{"compound": "Sm2ThAlC", "space_group": "P4/mmm", "method": "PBEsol", "PBEsol orientation-averaged coefficient of linear thermal expansion α at 300 K in the full quasiharmonic approximation [ppm/K]": 5.1, "PBEsol thermal expansion mode cancellation ratio −α_neg/α_pos at 300 K [%]": 17, "magnitude of the PBEsol mean coefficient of linear thermal expansion αL at 300 K [ppm/K]": 5.0}
{"compound": "Li2InSbS4", "space_group": "P2/c", "method": "r2SCAN", "density ρ [g/cm^3]": 4.00, "energy relative to the most stable decomposition products [meV per atom]": 72, "crystal binding energy relative to isolated atoms [eV atom⁻¹]": 3.38}
{"compound": "H1 Li1 Pd1", "space_group": "P6̄m2, hexagonal", "method": "linear response in r²SCAN", "electron-phonon coupling constant λ (r2SCAN)": 0.44}
{"compound": "Al1 Au2", "space_group": "Pnma, orthorhombic", "method": "r2SCAN", "density ρ [g/cm^3]": 14.14, "crystal binding energy relative to isolated atoms [eV atom⁻¹]": 3.80, "DOS(EF) [per eV per atom]": 0.20}
{"compound": "Li1 O4 V1 Zn1", "space_group": "P2₁, monoclinic", "method": "GW (G₀W₀@r²SCAN)", "theoretical electronic band gap [eV]": 5.86}
{"compound": "Na2 S4 Sb1 Tl1", "space_group": "P4̄2₁c, tetragonal", "method": "r²SCAN+rVV10", "density ρ [g/cm^3]": 4.25, "energy relative to the most stable decomposition products [meV per atom]": -15, "crystal binding energy relative to isolated atoms [eV atom⁻¹]": 3.24}
{"compound": "K3RhF6", "space_group": "R-3", "system": "temperature: 300", "method": "Boltzmann equation in PET-MAD, on a structure that the potential relaxed and DFT didn't", "wave-like tunneling fraction of κL at 300 K from the Boltzmann transport equation with a machine learning potential [%]": 26, "four-phonon scattering fraction for heat-carrying phonons at 300 K (BTE, MLIP) [%]": 17, "phonon mean free path at 50% cumulative lattice thermal conductivity at 300 K (BTE, machine-learning potential) [nm]": 13.9}
{"compound": "In2 Mg3 P4", "space_group": "P3̄m1, trigonal", "method": "r2SCAN", "ΔHf [eV atom⁻¹]": -0.48}